Computed values

Compound & Case & Theory & Remark & Shortest bond from adsorbate I to surface B [Å] & Shortest bond from adsorbate B to surface B [Å] & Longest I-B bond length within the adsorbate [Å] \\
\hline
BI3 on the (110) surface of molybdenum precovered with 23.2 boron atoms per nm² & periodic surface cell of 1.12 square nanometres & rev-vdW-DF2 & an adsorbed state may be short-lived & 2.32 & 1.72 & 2.56 \\